Computed values

According to r2SCAN+rVV10, Cu(100) with Zr in a quarter of its top layer (remark: the added element's arrangement is assumed) has a d-band center of surface-layer Cu relative to the Fermi level of -2.87 eV and a d-band center of surface-layer Zr relative to the Fermi level of 0.55 eV.